We ran HSE06 on S on Si's site in diamond cubic Si in Fd-3m (charge +1, spin 1/2, about Td symmetry, nucleus: Si with 4 Si at 2.34 to 2.37 Å, 2.34 Å from the atom with the most spin, mean of 12 alike) and found that its atomic spin population (Voronoi partitioning) is 0.009 electrons, its s-orbital spin population in the atom's PAW sphere is -0.001 electrons, its integrated p spin density inside the atomic PAW sphere is -0.002 electrons and its d-orbital spin population in the atom's PAW sphere is 0.002 electrons. When Mo on Si's site in 4H-SiC in P63mc (4H polytype, charge 0, spin 1, on the quasi-cubic site of Si, about C3v symmetry, nucleus: Mo with 4 C at 2.02 to 2.07 Å, part of the defect and with the most spin) is calculated with HSE06, the atomic spin population (Voronoi partitioning) is 1.571 electrons, the s-orbital spin population in the atom's PAW sphere is 0.009 electrons, the integrated p spin density inside the atomic PAW sphere is -0.007 electrons and the d-orbital spin population in the atom's PAW sphere is 1.365 electrons. We ran PBEsol on HSE06 geometries on Hf-site Sc adjacent to Hf-site W in monoclinic hafnium dioxide (charge -1, spin 1, about C1 symmetry, nucleus: Hf with 7 O at 2.04 to 2.24 Å, 3.41 Å from the atom with the most spin) and found that its atomic spin population (Voronoi partitioning) is 0.008 electrons. We ran DD-PBE0 on HSE06 geometries on Al on Si's site next to F on O's site in HfSiO4 in I41/amd (charge -1, spin 1/2, about Cs symmetry, nucleus: Si with 4 O at 1.60 to 1.63 Å, 3.6 Å from the atom with the most spin) (remark: this charge is never the stable one) and found that its atomic spin population (Voronoi partitioning) is 0.009 electrons. We ran HSE06 on Ga-site Mg adjacent to an interstitial H atom in gallium monophosphide (charge -1, spin 1/2, about Cs symmetry, nucleus: P with 4 Ga at 2.35 to 2.37 Å, 2.37 Å from the atom with the most spin) (remark: this charge is never the stable one) and found that its atomic spin population (Voronoi partitioning) is 0.065 electrons, its s-orbital spin population in the atom's PAW sphere is 0.008 electrons, its integrated p spin density inside the atomic PAW sphere is 0.023 electrons and its d-orbital spin population in the atom's PAW sphere is 0.004 electrons.